orthorhombic LaBi$_{2}$RuO$_{8}$ [Cmmm] by DFT-r2SCAN → imaginary dielectric function ε$_{2}$ (interband only) at 0.5 eV 11, imaginary dielectric function ε$_{2}$ (interband only) at 0.75 eV 12, imaginary dielectric function ε$_{2}$ (interband only) at 1 eV 6.5, imaginary dielectric function ε$_{2}$ (interband only) at 1.25 eV 3.1, imaginary dielectric function ε$_{2}$ (interband only) at 1.5 eV 2.0, imaginary dielectric function ε$_{2}$ (interband only) at 2 eV 3.4
Sr2NiZn [R3m] by r²SCAN+rVV10 → imaginary dielectric function ε$_{2}$ (interband only) at 3 eV 4.3, imaginary dielectric function ε$_{2}$ (interband only) at 5 eV 1.3
Sr3Pd2In9 [Immm] by DFT-r2SCAN → imaginary dielectric function ε$_{2}$ (interband only) at 0.5 eV 50, imaginary dielectric function ε$_{2}$ (interband only) at 0.75 eV 56, imaginary dielectric function ε$_{2}$ (interband only) at 1 eV 47, imaginary dielectric function ε$_{2}$ (interband only) at 1.25 eV 37, imaginary dielectric function ε$_{2}$ (interband only) at 1.5 eV 29, imaginary dielectric function ε$_{2}$ (interband only) at 2 eV 20
monoclinic La$_{6}$SnS$_{5}$ [C2/m] by r²SCAN+rVV10 → imaginary dielectric function ε$_{2}$ (interband only) at 3 eV 5.9, imaginary dielectric function ε$_{2}$ (interband only) at 5 eV 4.5
hexagonal Ta$_{4}$C$_{2}$SbP [P$\bar{6}$m2] by DFT-r2SCAN → imaginary dielectric function ε$_{2}$ (interband only) at 0.5 eV 39, imaginary dielectric function ε$_{2}$ (interband only) at 0.75 eV 42, imaginary dielectric function ε$_{2}$ (interband only) at 1 eV 32, imaginary dielectric function ε$_{2}$ (interband only) at 1.25 eV 32, imaginary dielectric function ε$_{2}$ (interband only) at 1.5 eV 32, imaginary dielectric function ε$_{2}$ (interband only) at 2 eV 24
orthorhombic Zr$_{3}$GeP [Cmcm] by DFT-r2SCAN → imaginary dielectric function ε$_{2}$ (interband only) at 0.5 eV 44, imaginary dielectric function ε$_{2}$ (interband only) at 0.75 eV 42, imaginary dielectric function ε$_{2}$ (interband only) at 1 eV 33, imaginary dielectric function ε$_{2}$ (interband only) at 1.25 eV 30, imaginary dielectric function ε$_{2}$ (interband only) at 1.5 eV 25, imaginary dielectric function ε$_{2}$ (interband only) at 2 eV 18
BaPd5 [P6/mmm] by DFT-r2SCAN → imaginary dielectric function ε$_{2}$ (interband only) at 3 eV 11, imaginary dielectric function ε$_{2}$ (interband only) at 5 eV 5.9
orthorhombic Sr$_{3}$Sn$_{5}$ [Cmcm] by DFT-r2SCAN → imaginary dielectric function ε$_{2}$ (interband only) at 0.5 eV 27, imaginary dielectric function ε$_{2}$ (interband only) at 0.75 eV 30, imaginary dielectric function ε$_{2}$ (interband only) at 1 eV 22, imaginary dielectric function ε$_{2}$ (interband only) at 1.25 eV 21, imaginary dielectric function ε$_{2}$ (interband only) at 1.5 eV 21, imaginary dielectric function ε$_{2}$ (interband only) at 2 eV 24
orthorhombic Sr$_{2}$Cu$_{5}$Al$_{5}$ [Pmmm] by DFT-r2SCAN → imaginary dielectric function ε$_{2}$ (interband only) at 0.5 eV 85, imaginary dielectric function ε$_{2}$ (interband only) at 0.75 eV 31, imaginary dielectric function ε$_{2}$ (interband only) at 1 eV 12, imaginary dielectric function ε$_{2}$ (interband only) at 1.25 eV 14, imaginary dielectric function ε$_{2}$ (interband only) at 1.5 eV 18, imaginary dielectric function ε$_{2}$ (interband only) at 2 eV 20
Ni3Au2Zn4 [C2/m] by DFT-r2SCAN → imaginary dielectric function ε$_{2}$ (interband only) at 3 eV 13, imaginary dielectric function ε$_{2}$ (interband only) at 5 eV 6.9
tetragonal Ag$_{5}$Ga$_{3}$ [P$\bar{4}$m2] by DFT-r2SCAN → imaginary dielectric function ε$_{2}$ (interband only) at 3 eV 8.3, imaginary dielectric function ε$_{2}$ (interband only) at 5 eV 3.4
tetragonal V$_{5}$W$_{4}$Al [P4/mmm] by DFT-r2SCAN → imaginary dielectric function ε$_{2}$ (interband only) at 3 eV 20, imaginary dielectric function ε$_{2}$ (interband only) at 5 eV 19
tetragonal Nb$_{2}$PdPt$_{9}$ [P4/mmm] by DFT-r2SCAN → imaginary dielectric function ε$_{2}$ (interband only) at 0.5 eV 50, imaginary dielectric function ε$_{2}$ (interband only) at 0.75 eV 51, imaginary dielectric function ε$_{2}$ (interband only) at 1 eV 57, imaginary dielectric function ε$_{2}$ (interband only) at 1.25 eV 59, imaginary dielectric function ε$_{2}$ (interband only) at 1.5 eV 50, imaginary dielectric function ε$_{2}$ (interband only) at 2 eV 40
cubic Pu$_{3}$Pb [Pm$\bar{3}$m] by DFT-r2SCAN → imaginary dielectric function ε$_{2}$ (interband only) at 0.5 eV 32, imaginary dielectric function ε$_{2}$ (interband only) at 0.75 eV 29, imaginary dielectric function ε$_{2}$ (interband only) at 1 eV 34, imaginary dielectric function ε$_{2}$ (interband only) at 1.25 eV 30, imaginary dielectric function ε$_{2}$ (interband only) at 1.5 eV 31, imaginary dielectric function ε$_{2}$ (interband only) at 2 eV 27
tetragonal Ti$_{4}$GaAs [P4/mcc] by DFT-r2SCAN → imaginary dielectric function ε$_{2}$ (interband only) at 3 eV 11, imaginary dielectric function ε$_{2}$ (interband only) at 5 eV 9.0
RbZn2F6 [P-31m] by DFT-r2SCAN → imaginary dielectric function ε$_{2}$ (interband only) at 0.5 eV 4.2, imaginary dielectric function ε$_{2}$ (interband only) at 0.75 eV 0.09, imaginary dielectric function ε$_{2}$ (interband only) at 1 eV 0.03, imaginary dielectric function ε$_{2}$ (interband only) at 1.25 eV 3.2, imaginary dielectric function ε$_{2}$ (interband only) at 1.5 eV 3.1, imaginary dielectric function ε$_{2}$ (interband only) at 2 eV 2.0
tetragonal MgZr$_{6}$Zn [P4/mmm] by DFT-r2SCAN → imaginary dielectric function ε$_{2}$ (interband only) at 0.5 eV 77, imaginary dielectric function ε$_{2}$ (interband only) at 0.75 eV 61, imaginary dielectric function ε$_{2}$ (interband only) at 1 eV 55, imaginary dielectric function ε$_{2}$ (interband only) at 1.25 eV 44, imaginary dielectric function ε$_{2}$ (interband only) at 1.5 eV 31, imaginary dielectric function ε$_{2}$ (interband only) at 2 eV 21
cubic Sc$_{4}$RhGa$_{12}$ [Im$\bar{3}$m] by DFT-r2SCAN → imaginary dielectric function ε$_{2}$ (interband only) at 0.5 eV 109, imaginary dielectric function ε$_{2}$ (interband only) at 0.75 eV 67, imaginary dielectric function ε$_{2}$ (interband only) at 1 eV 43, imaginary dielectric function ε$_{2}$ (interband only) at 1.25 eV 51, imaginary dielectric function ε$_{2}$ (interband only) at 1.5 eV 32, imaginary dielectric function ε$_{2}$ (interband only) at 2 eV 20
L1₁-ordered PtCu by DFT-r2SCAN → imaginary dielectric function ε$_{2}$ (interband only) at 3 eV 11, imaginary dielectric function ε$_{2}$ (interband only) at 5 eV 5.0
cubic K$_{3}$Ag$_{4}$F$_{12}$ [Im$\bar{3}$] by DFT-r2SCAN → imaginary dielectric function ε$_{2}$ (interband only) at 0.5 eV 7.8, imaginary dielectric function ε$_{2}$ (interband only) at 0.75 eV 9.0, imaginary dielectric function ε$_{2}$ (interband only) at 1 eV 6.8, imaginary dielectric function ε$_{2}$ (interband only) at 1.25 eV 4.2, imaginary dielectric function ε$_{2}$ (interband only) at 1.5 eV 2.4, imaginary dielectric function ε$_{2}$ (interband only) at 2 eV 0.58
tetragonal Ca$_{2}$Ir$_{4}$GaGe$_{3}$ [P$\bar{4}$m2] by DFT-r2SCAN → imaginary dielectric function ε$_{2}$ (interband only) at 0.5 eV 63, imaginary dielectric function ε$_{2}$ (interband only) at 0.75 eV 50, imaginary dielectric function ε$_{2}$ (interband only) at 1 eV 33, imaginary dielectric function ε$_{2}$ (interband only) at 1.25 eV 28, imaginary dielectric function ε$_{2}$ (interband only) at 1.5 eV 23, imaginary dielectric function ε$_{2}$ (interband only) at 2 eV 17
tetragonal LaTi$_{2}$Pt$_{2}$ [I4/mmm] by DFT-r2SCAN → imaginary dielectric function ε$_{2}$ (interband only) at 0.5 eV 31, imaginary dielectric function ε$_{2}$ (interband only) at 0.75 eV 28, imaginary dielectric function ε$_{2}$ (interband only) at 1 eV 29, imaginary dielectric function ε$_{2}$ (interband only) at 1.25 eV 23, imaginary dielectric function ε$_{2}$ (interband only) at 1.5 eV 23, imaginary dielectric function ε$_{2}$ (interband only) at 2 eV 20
tetragonal HfZr$_{2}$Ga [P4/mmm] by DFT-r2SCAN → imaginary dielectric function ε$_{2}$ (interband only) at 0.5 eV 66, imaginary dielectric function ε$_{2}$ (interband only) at 0.75 eV 60, imaginary dielectric function ε$_{2}$ (interband only) at 1 eV 57, imaginary dielectric function ε$_{2}$ (interband only) at 1.25 eV 39, imaginary dielectric function ε$_{2}$ (interband only) at 1.5 eV 32, imaginary dielectric function ε$_{2}$ (interband only) at 2 eV 22
monoclinic SrGa$_{7}$ [C2/m] by DFT-r2SCAN → imaginary dielectric function ε$_{2}$ (interband only) at 0.5 eV 62, imaginary dielectric function ε$_{2}$ (interband only) at 0.75 eV 66, imaginary dielectric function ε$_{2}$ (interband only) at 1 eV 67, imaginary dielectric function ε$_{2}$ (interband only) at 1.25 eV 66, imaginary dielectric function ε$_{2}$ (interband only) at 1.5 eV 53, imaginary dielectric function ε$_{2}$ (interband only) at 2 eV 36
trigonal HfTi$_{3}$Bi$_{2}$As$_{2}$ [P3m1] by DFT-r2SCAN → imaginary dielectric function ε$_{2}$ (interband only) at 3 eV 17, imaginary dielectric function ε$_{2}$ (interband only) at 5 eV 9.6
Ba2Pd4InGe [P-3m1] by DFT-r2SCAN → imaginary dielectric function ε$_{2}$ (interband only) at 3 eV 5.6, imaginary dielectric function ε$_{2}$ (interband only) at 5 eV 4.4
orthorhombic Ag$_{3}$Br$_{3}$F [Cmcm] by r²SCAN+rVV10 → imaginary dielectric function ε$_{2}$ (interband only) at 0.5 eV 9.6, imaginary dielectric function ε$_{2}$ (interband only) at 0.75 eV 9.7, imaginary dielectric function ε$_{2}$ (interband only) at 1 eV 3.1, imaginary dielectric function ε$_{2}$ (interband only) at 1.25 eV 1.2, imaginary dielectric function ε$_{2}$ (interband only) at 1.5 eV 0.79, imaginary dielectric function ε$_{2}$ (interband only) at 2 eV 0.75
monoclinic Sc$_{2}$Pt$_{2}$Sn [C2/c] by DFT-r2SCAN → imaginary dielectric function ε$_{2}$ (interband only) at 3 eV 14, imaginary dielectric function ε$_{2}$ (interband only) at 5 eV 9.2
MgMnCo2C [P4/mmm] by DFT-r2SCAN → imaginary dielectric function ε$_{2}$ (interband only) at 3 eV 12, imaginary dielectric function ε$_{2}$ (interband only) at 5 eV 7.4
hexagonal Zr$_{4}$ZnAlC$_{2}$ [P$\bar{6}$m2] by DFT-r2SCAN → imaginary dielectric function ε$_{2}$ (interband only) at 3 eV 14, imaginary dielectric function ε$_{2}$ (interband only) at 5 eV 9.3
Hf3Pd2CuAl3 [P-62m] by DFT-r2SCAN → imaginary dielectric function ε$_{2}$ (interband only) at 3 eV 13, imaginary dielectric function ε$_{2}$ (interband only) at 5 eV 9.8
rhombohedral Hf$_{2}$AsP [R3m] by DFT-r2SCAN → imaginary dielectric function ε$_{2}$ (interband only) at 3 eV 14, imaginary dielectric function ε$_{2}$ (interband only) at 5 eV 10